formula & space group & theory & L* (CIELAB colour) & CIELAB red-green coordinate a* & CIE b* & C* (CIELAB color) \\
\hline
PuGa$_2$ & #191 & DFT (r2SCAN) & 70 & 6 & -3 & 7 \\